Calculated properties

In$_{2}$LuAlSe$_{6}$ (space group R3)
functional: DFT-r2SCAN
mean electron effective mass: 0.14 m_e

L12 PtNi$_{3}$, +1.5% (001) biaxial strain, out-of-plane dimension fixed
functional: DFT-r2SCAN
remark: without LO-TO splitting
highest zone-center phonon frequency: 236 cm-1

Rb3NbSeTe3 (space group R3m)
functional: B1WC
calculated band gap: 2.07 eV

WVS₃Se (space group P3m1), +1% (0001) biaxial strain
functional: r²SCAN-L
net magnetic moment: 0.15 μB/atom

ordered Sc$_{0.5}$Ga$_{0.25}$Al$_{0.25}$N (space group P4/mmm), under an applied pressure of 1.5 GPa
functional: WC
volume: 10.2 Å³/atom

BaSr$_{2}$Sb$_{2}$ (space group P-3m1)
functional: DFT-PBEsol
bulk modulus: 29 GPa

Pb$_{2}$GaNbO$_{6}$ (space group P4/mmm)
functional: DFT-r2SCAN
hole mass (harmonic mean over directions): 0.509 m_e

Pt$_{4}$Cu$_{3}$ (space group R3)
functional: DFT-r2SCAN
remark: without LO-TO splitting
highest zone-center phonon frequency: 198 cm-1